Calculated properties

formula	space group	case	theory	calculated smallest direct gap [eV]
Al$_2$BP$_3$	P3m1, #156	at 3 GPa	HSE06	2.220